Simulation summary

Compound  Case  Method  Remark  Result
InGaZnO4 quenched into the amorphous state at 270 K ps⁻¹  O atom (neighbours Zn at 1.85 Å (which has 3 O), In at 2.03 Å (4 O), In at 2.22 Å (6 O); 3.19 Å from the defect) at an O vacancy (charge +2; the missing O was bonded to 2 In and 1 Zn; nearest metals Zn at 2.0 Å, In at 2.0 Å, In at 2.6 Å, Ga at 3.1 Å and Ga at 3.2 Å), 1 eV broadening, energy scale calibrated to ZnO's measured peak  LAK with a full core hole on r2SCAN geometries  such values missed their lab check; a learned potential made the glass  onset of the O K-edge absorption (where the cross-section reaches 0.25 Mb) 530.73 eV; centroid of the O K-edge absorption (over 528 to 548 eV) 538.35 eV; peak energy of the O K-edge absorption (1st of 3 peaks) 533.7 eV; peak energy of the O K-edge absorption (2nd of 3 peaks) 539.7 eV; peak energy of the O K-edge absorption (3rd of 3 peaks) 543.5 eV
a-InGaO (In:Ga = 1:5)  O atom (of a hydroxyl; neighbours Ga at 1.94 Å (which has 5 O), Ga at 2.02 Å (5 O); H at 0.974 Å; 0.97 Å from the defect) at interstitial H (charge +1; as a hydroxyl; nearest metals Ga at 2.4 Å, Ga at 2.5 Å, Ga at 2.9 Å, In at 3.0 Å and Ga at 3.1 Å), 1 eV broadening, energy scale calibrated to ZnO's measured peak  r2SCAN with half a core hole  such values missed their lab check; a learned potential made the glass; includes a lasting rearrangement of the glass  onset of the O K-edge absorption (where the cross-section reaches 0.25 Mb) 534.22 eV; centroid of the O K-edge absorption (over 528 to 548 eV) 540.34 eV; peak energy of the O K-edge absorption (1st of 3 peaks) 536.0 eV; peak energy of the O K-edge absorption (2nd of 3 peaks) 539.6 eV; peak energy of the O K-edge absorption (3rd of 3 peaks) 543.2 eV
amorphous In-Ga oxide (In:Ga = 2:1)  O atom (of a hydroxyl; neighbours Ga at 1.90 Å (which has 5 O), In at 2.08 Å (5 O); H at 0.987 Å; 0.99 Å from the defect) at interstitial H (charge +1; as a hydroxyl; nearest metals Ga at 2.5 Å, In at 2.7 Å, In at 2.8 Å, Ga at 3.1 Å and In at 3.1 Å), 1 eV broadening, energy scale calibrated to ZnO's measured peak  LAK with a full core hole on r2SCAN geometries  such values missed their lab check; a learned potential made the glass; includes a lasting rearrangement of the glass  onset of the O K-edge absorption (where the cross-section reaches 0.25 Mb) 533.68 eV; centroid of the O K-edge absorption (over 528 to 548 eV) 539.53 eV; peak energy of the O K-edge absorption (1st of 2 peaks) 536.3 eV; peak energy of the O K-edge absorption (2nd of 2 peaks) 539.0 eV
a-GaZnO (Ga:Zn = 5:1)  O atom (neighbours Ga at 1.81 Å (which has 4 O), Ga at 1.90 Å (3 O), Zn at 1.96 Å (4 O); 3.1 Å from the defect) at an O vacancy (charge 0; the missing O was bonded to 3 Ga; nearest metals Ga at 1.5 Å, Ga at 1.5 Å, Ga at 2.4 Å, Ga at 2.9 Å and Ga at 3.3 Å), 1 eV broadening, energy scale calibrated to ZnO's measured peak  LAK with a full core hole on r2SCAN geometries  such values missed their lab check; a learned potential made the glass  onset of the O K-edge absorption (where the cross-section reaches 0.25 Mb) 532.35 eV; centroid of the O K-edge absorption (over 528 to 548 eV) 538.68 eV; peak energy of the O K-edge absorption (1st of 3 peaks) 534.8 eV; peak energy of the O K-edge absorption (2nd of 3 peaks) 537.5 eV; peak energy of the O K-edge absorption (3rd of 3 peaks) 547.3 eV
amorphous In-Ga oxide (In:Ga = 3:1)  O atom (of a hydroxyl; neighbours Ga at 2.05 Å (which has 6 O), In at 2.15 Å (6 O); H at 0.973 Å; 0.97 Å from the defect) at interstitial H (charge +1; as a hydroxyl; nearest metals Ga at 2.2 Å, In at 2.6 Å, In at 3.0 Å, Ga at 3.1 Å and In at 3.2 Å), 1 eV broadening, energy scale calibrated to ZnO's measured peak  r2SCAN with half a core hole  such values missed their lab check; a learned potential made the glass  onset of the O K-edge absorption (where the cross-section reaches 0.25 Mb) 533.20 eV; centroid of the O K-edge absorption (over 528 to 548 eV) 540.02 eV; peak energy of the O K-edge absorption (1st of 5 peaks) 536.0 eV; peak energy of the O K-edge absorption (2nd of 5 peaks) 538.5 eV; peak energy of the O K-edge absorption (3rd of 5 peaks) 541.1 eV; peak energy of the O K-edge absorption (4th of 5 peaks) 543.7 eV
a-GaZnO (Ga:Zn = 1:2)  O atom (of a hydroxyl; neighbours Ga at 1.88 Å (which has 4 O), Zn at 1.96 Å (4 O); H at 0.993 Å; 0.99 Å from the defect) at interstitial H (charge +1; as a hydroxyl; nearest metals Zn at 2.4 Å, Ga at 2.4 Å, Zn at 2.5 Å, Zn at 2.7 Å and Ga at 2.9 Å), 1 eV broadening, energy scale calibrated to ZnO's measured peak  LAK with a full core hole on r2SCAN geometries  such values missed their lab check; a learned potential made the glass  onset of the O K-edge absorption (where the cross-section reaches 0.25 Mb) 533.86 eV; centroid of the O K-edge absorption (over 528 to 548 eV) 539.74 eV; peak energy of the O K-edge absorption (1st of 2 peaks) 536.0 eV; peak energy of the O K-edge absorption (2nd of 2 peaks) 538.7 eV
amorphous mixed oxide of indium, gallium and zinc in the atomic proportions 1:3:6  O atom (neighbours Ga at 1.82 Å (which has 4 O), Zn at 1.91 Å (4 O), Zn at 1.97 Å (4 O)), defect-free, quenched sample 6, 1 eV broadening, energy scale calibrated to ZnO's measured peak  LAK with a full core hole on r2SCAN geometries  such values missed their lab check; a learned potential made the glass  onset of the O K-edge absorption (where the cross-section reaches 0.25 Mb) 532.21 eV; centroid of the O K-edge absorption (over 528 to 548 eV) 538.55 eV; peak energy of the O K-edge absorption (1st of 2 peaks) 535.4 eV; peak energy of the O K-edge absorption (2nd of 2 peaks) 543.2 eV
amorphous Ga2O3  O atom (neighbours Ga at 1.86 Å (which has 4 O), Ga at 1.87 Å (4 O), Ga at 1.92 Å (4 O); 2.07 Å from the defect) at an O vacancy (charge +2; the missing O was bonded to 3 Ga; nearest metals Ga at 2.1 Å, Ga at 2.2 Å, Ga at 3.0 Å, Ga at 3.1 Å and Ga at 3.3 Å), 1 eV broadening, energy scale calibrated to ZnO's measured peak  r2SCAN with half a core hole  such values missed their lab check; a learned potential made the glass  onset of the O K-edge absorption (where the cross-section reaches 0.25 Mb) 533.10 eV; centroid of the O K-edge absorption (over 528 to 548 eV) 539.27 eV; peak energy of the O K-edge absorption (1st of 3 peaks) 534.3 eV; peak energy of the O K-edge absorption (2nd of 3 peaks) 537.3 eV; peak energy of the O K-edge absorption (3rd of 3 peaks) 540.1 eV
a-GaZnO (Ga:Zn = 1:1)  O atom (neighbours Ga at 1.87 Å (which has 4 O), Ga at 1.90 Å (5 O), Zn at 1.96 Å (4 O)), defect-free, quenched sample 2, 1 eV broadening, energy scale calibrated to ZnO's measured peak  LAK with a full core hole on r2SCAN geometries  such values missed their lab check; a learned potential made the glass  onset of the O K-edge absorption (where the cross-section reaches 0.25 Mb) 532.17 eV; centroid of the O K-edge absorption (over 528 to 548 eV) 539.24 eV; peak energy of the O K-edge absorption (1st of 3 peaks) 534.4 eV; peak energy of the O K-edge absorption (2nd of 3 peaks) 541.9 eV; peak energy of the O K-edge absorption (3rd of 3 peaks) 544.1 eV